Computed values

formula; system; theory; remark; spacing of the (q/q−1) and (q+1/q) charge transition levels, U_eff = ε(q/q−1) − ε(q+1/q), at q = +2 [eV]
In-site Hf near the a-HfO2/a-In2O3 interface; site in the amorphous In2O3 film, 3.0 Å off interface 1, CN = 6 (O); hybrid DFT (HSE06); "one site in one model; includes a wider rearrangement of the stack; involves a charge at which the stack's own anions bond to each other; not converged with the cell's size"; -1.12